1. 16-formula-unit rock-salt MgO supercell with 4 Ga_Mg and 2 V_Mg, lowest-energy arrangement identified, zero stress, space group C2/m: HSE06 on r2SCAN+rVV10 geometries (remark: not checked against measurements) calculated electronic band gap 5.57 eV
2. polar orthorhombic (Pca21) ZrO2 with Ba on 6.25% of the cation sites and compensating vacancies on 3.12% of the O sites, clamped to the polar phase's (111) plane at -2% biaxial strain, in its own lowest orientation, one quasi-random Zr30Ba2O62 cell: DFT (LDA) (remark: not checked against measurements) calculated electronic band gap (counting any defect levels) 3.61 eV
3. La-doped zinc-blende ZnO (4.17% of cation sites) with 2.08% compensating cation vacancies, σ = 0, single SQS configuration, Zn₄₅La₂O₄₈: DFT (r2SCAN) (remark: the same calculation in HSE06 missed its lab check) calculated electronic band gap (counting any defect levels) 1.37 eV
4. 16-formula-unit rock-salt MgO supercell with 2 Hf_Mg and 2 V_Mg, lowest-energy arrangement identified, zero stress, space group C2/m: DFT (LDA) (remark: not checked against measurements) calculated electronic band gap 4.31 eV
5. polar orthorhombic (Pca21) Hf₀.₅Zr₀.₅O₂ with Y on 12.5% of the cation sites and Mo on 6.25% of the cation sites, σ = 0, single SQS configuration, Hf₁₃Zr₁₃Y₄Mo₂O₆₄: HSE06 on r2SCAN+rVV10 geometries (remark: not checked against measurements) calculated electronic band gap (counting any defect levels) 3.09 eV
6. Ba,W co-doped antipolar orthorhombic Pbca Hf₀.₅Zr₀.₅O₂ with 6.25% Ba and 6.25% W on the cation sites, σ = 0, single SQS configuration, Hf₁₄Zr₁₄Ba₂W₂O₆₄: HSE06 on r2SCAN+rVV10 geometries (remark: not checked against measurements) calculated electronic band gap (counting any defect levels) 3.43 eV
7. vacancy-compensated La-doped Pca2₁ ZrO₂, La on 6.25% of cation sites and vacancies on 1.56% of O sites, film constrained in plane to the (001) net of the polar phase, biaxially strained by +2%, own lowest-energy orientation, alloy modeled by one Zr₃₀La₂O₆₃ SQS: HSE06 on r2SCAN+rVV10 geometries (remark: not checked against measurements) calculated electronic band gap (counting any defect levels) 4.94 eV
8. AlN:P (wurtzite, 8.33% of anion sites substituted), Al₄₈P₄N₄₄ supercell, cell shape and volume relaxed to zero stress: HSE06 on r2SCAN+rVV10 geometries (remark: this method missed its lab check) calculated electronic band gap (counting any defect levels) 4.62 eV
9. polar orthorhombic (Pca21) Hf0.75Zr0.25O2 with Ga on 12.5% of the cation sites and compensating vacancies on 3.12% of the O sites, stress-free, one quasi-random Hf21Zr7Ga4O62 cell: DFT-PBEsol (remark: not checked against measurements) calculated electronic band gap (counting any defect levels) 3.85 eV
10. non-polar orthorhombic (Pbcn) HfO2 with Ti on 6.25% of the cation sites, clamped to the polar phase's (001) plane at +1% biaxial strain, in its own lowest orientation, one quasi-random Hf30Ti2O64 cell: HSE06 on r2SCAN+rVV10 geometries (remark: not checked against measurements) calculated electronic band gap (counting any defect levels) 4.92 eV
11. Hf₀.₅Zr₀.₅O₂ in the polar orthorhombic phase (space group Pca2_1, No. 29) with uncompensated V_O on 1.56% of O sites, (111) film, -2% biaxial strain, Hf₁₆Zr₁₆O₆₃ SQS cell, homogeneous polarization switching via Pbcm with O crossing the cation planes: HSE06 on r2SCAN+rVV10 geometries calculated electronic band gap (at the transition state) 2.85 eV
12. layered hexagonal (held flat) AlN with Li on 8.33% of the cation sites and V on 8.33% of the cation sites, stress-free, one quasi-random Al40Li4V4N48 cell: DFT (LDA) (remark: the same calculation in HSE06 missed its lab check) calculated electronic band gap (counting any defect levels) 0.13 eV